Computed values

Formula & Space group & System & Functional & Density of states within about 0.4 eV of the Fermi energy [states/eV per atom] & Spin polarisation near the Fermi level [%] & Total spin moment m_s of the cell [μB] & max. atomic spin moment m_s [μB] \\
\hline
tetragonal FePd6In & #123 & nickel at the iron position, site fraction 1/4 & DFT-PBEsol & 0.899 & -16.40 & 13.46 & 3.288 \\